Simulation summary

Crystal & Space group & Case & Theory & γ$_{surf}$ [J/m2] \\
\hline
monoclinic ZnMoO$_{4}$(010) slab & P2$_{1}$/c, No. 14 & 10.2 Å film & GGA-PBEsol & 0.3 \\